Calculated properties

We ran r²SCAN+rVV10 on rev-vdW-DF2 geometries on an ordered monolayer of the amine C10H6F17N (R-NH2 → RNH2*, R = 1H,1H,2H,2H-perfluorodecyl) on bare ($\bar{1}$11)-oriented monoclinic HfO$_{2}$ surface (2.29 molecules per nm², 1 per cell) (remark: this kind of calculation missed its lab check; such changes were mostly too negative) and found that its change in work function on coating (the step in the vacuum level, with no band bending) is -0.65 eV.

We ran r²SCAN+rVV10 on perovskite SrTiO3 with 1 La for Sr and 1 Al for Ti in 8 formula units (one quasi-random cell, stress-free, space group P1, pseudocubic axes a ≤ b ≤ c) (remark: not checked against measurements) and found that its lattice constant a is 3.877 Å, its lattice constant b is 3.884 Å, its lattice constant c is 3.884 Å, its volume per formula unit is 58.48 Å³, its mean bond angle at the anions that join octahedra is 171.6 degrees and its largest deviation of a cell angle from 90° is 0.1 degrees.

We ran r²SCAN+rVV10 on the etch step HBr(g) → Br (on 1 Ti) + H (on 1 O) (HBr splitting its H-Br bond, starting over Ti and O) on bare anatase TiO$_{2}$(001) surface (1.28 nm² cell) (remark: not checked against measurements) and found that its reaction energy (from the separated reactants to the product) is -2.28 eV.

We ran HSE06 (relaxed in HSE06) on interstitial O in amorphous In-Ga-Zn oxide (In:Ga:Zn = 4:1:1) (at a site where it rests at charge 0 as a peroxide ion, with O bonded to Ga at 1.89 Å, In at 2.26 Å, and O bonded to Zn at 1.98 Å, In at 2.21 Å, Ga at 2.21 Å) (remark: a learned potential made the glass; not checked against measurements, and a related check on crystals missed; one site in one model; includes a lasting rearrangement of the glass) and found that its transition level below conduction band (0/-1) is 1.18 eV, its transition level below conduction band (-1/-2) is 0.99 eV, its transition level above valence band (0/-2) is 1.35 eV, its transition level above valence band (0/-1) is 1.25 eV and its transition level above valence band (-1/-2) is 1.44 eV.